First-principles data

The etch step (*O)2SiF2 + CF4(g) → (*O)SiF3 + *OCF3 (CF4 breaking the Si-O back bond) on α-quartz SiO2(0001) with 9.7 F per nm² (1.44 nm² cell) was studied in HSE06-D3(BJ)//r²SCAN+rVV10 (remark: r2SCAN+rVV10 missed its lab check on barriers), where its activation barrier (from the adsorbed state) equals 4.19 eV, its transition-state energy (relative to the separated reactants) equals 4.07 eV, its reverse barrier equals 2.33 eV and its overall barrier (largest rise from any state to a later one) equals 4.19 eV.
Within HSE06-D3(BJ)//r²SCAN+rVV10, the reaction O-AlMe(OiPr)* → O-AlMe(OH)* + MeCH=CH2 (alkene elimination; following O-H* + AlMe2(OiPr) → O-AlMe(OiPr)* + CH4; the grafted Al is bonded to one O and one OH of the surface) on hydroxyl-terminated α-Al₂O₃(0001), 15.3 bridging OH per nm² (1.37 nm² cell) (remark: not checked against measurements) is found to have an activation barrier of 2.16 eV and a reverse barrier (from the adsorbed products) of 1.68 eV.